Simulation summary

Calculations on Co(CH3)Cl* + H* -> CoCl* + CH4* on Co (0001) with optB88-vdW//rev-vdW-DF2 (remark: this method puts whole depositions too far uphill) yield a ΔE of reaction with adsorbates at infinite separation of 0.09 eV.

Calculations on the reaction O-H* + SiMe2(nBu)(NMe2) → O-SiMe2(nBu)* + HNMe2 (SiMe2(nBu)(NMe2) = butyl(dimethylamino)dimethylsilane) on amorphous SiO2 surface with an OH density of 4.1 nm⁻² (1.45 nm² supercell) with optB88-vdW//r2SCAN+rVV10 (remark: not checked against measurements; one patch of a glass that a learned potential made; the gaseous product is hardly bound there; the slab has a lower form) yield a reaction energy from the separated reactants to the adsorbed products of -1.43 eV.

Calculations on the ligand transfer F* + GeCl4 → Cl* + GeFCl3, which hands Cl to a top Al atom (originally bonded to 3 O and 3 F) on fluorinated α-Al2O3(0001), θ(F) = 15.3 nm⁻² (1.37 nm² surface cell) with r2SCAN+rVV10 (remark: not checked against measurements; a surface atom is also pulled from its site; the product has a lower form) yield an overall reaction energy, separated reactants to separated products of 2.94 eV and a product desorption energy of 0.72 eV.

Calculations on CH3CCHCC(ads) → CH3CCH(ads) + C2(ads) on Mo(321) with rev-vdW-DF2 (remark: not checked against measurements) yield a ΔE of reaction with adsorbates at infinite separation of -0.62 eV.

Calculations on the reaction Al-O + H2O → Al-OH + H-O of one molecule with one Al-O bond in non-crystalline HfAl2O5 (mean from a sample of 3 typical bonds) with r2SCAN+rVV10 (remark: this method missed its lab check on reaction energies; a learned potential made the glass; the search is unsure in glasses with a metal; many such bonds gave no path; at some sites the attacked bond doesn't fully break; at some sites it includes a lasting rearrangement of the glass) yield a product-state energy with the free molecule plus empty glass as the zero of energy (negative = more stable) of 0.38 eV.

Calculations on the reaction Ru(tmm)(CO)3 → Ru(tmm)(CO)2* + CO* (Ru(tmm)(CO)3 = tricarbonyl(trimethylenemethane)ruthenium) at a full inhibitor layer of trichloro(propyl)silane (bound by Si(nPr)Cl3 → SiC3H7Cl2* + Cl*; 1.7 per nm²), less one molecule per cell, on bare TiN(100) surface (1.78 nm² supercell) with r2SCAN+rVV10 (remark: not checked against measurements; its electronic state is in doubt) yield a reaction energy from the separated reactants to the adsorbed products of -0.83 eV.

Calculations on RuO2* → RuO* + O* on Ru(10-15) with optB88-vdW//rev-vdW-DF2 (remark: this method puts whole depositions too far uphill) yield a ΔE of reaction with adsorbates at infinite separation of -0.56 eV.

Calculations on the reaction N-AlMe(OiPr)* + N → N-Al(OiPr)(CH2)* + NH (hydrogen abstraction by a radical; following N-H* + AlMe2(OiPr) → N-AlMe(OiPr)* + CH4; the grafted Al is bonded to one N and one NH2 of the surface) on AlN(10-10), with one NH2 on each top Al and one H on each top N (0.93 nm² cell) with HSE06-D3(BJ)//r2SCAN+rVV10 (remark: not checked against measurements) yield an overall reaction energy ΔE (isolated reactants → isolated products) of 0.69 eV, a reaction energy from isolated reactants to adsorbed products (before desorption) of 0.52 eV and a desorption energy of the gas-phase product of 0.17 eV.

Calculations on the reaction H* + H* → H2(g) (recombinative desorption) at neighbouring atoms of two dimers in one row (Si-H and Si-H) on otherwise clean Si(001)-(2×1) with one subsurface C atom directly below the reaction site (2.36 nm² surface cell) with HSE06-D3(BJ)//r2SCAN+rVV10 (remark: not checked against measurements; a bare dimer is flat rather than buckled in some state; a state with two lone dangling bonds may have a lower, spin-polarized form) yield an overall reaction energy, products separated of 2.27 eV, a pre-desorption reaction energy (to adsorbed products) of 2.20 eV and a desorption energy of the gaseous product of 0.07 eV.

With optB88-vdW//rev-vdW-DF2, we obtain for Ta(NH)Cl(ads) → TaNCl(ads) + H(ads) on ε-TaN(10-11) (N termination) (remark: this method puts whole depositions too far uphill) a ΔE of reaction with adsorbates at infinite separation of -0.67 eV.

Calculations on the splitting of CH3CCH* into CH3C* and CH* on the Mo3Si(110) surface with silicon as the outermost layer with r2SCAN+rVV10//rev-vdW-DF2 (remark: not checked against measurements) yield a ΔE of reaction with adsorbates at infinite separation of 0.55 eV.

With RPBE//rev-vdW-DF2, we obtain for I atom transfer from adsorbed SiClI to the Si-terminated NbSi2(10-12) surface, leaving SiCl* (remark: not checked against measurements) a ΔE of reaction with adsorbates at infinite separation of -0.95 eV.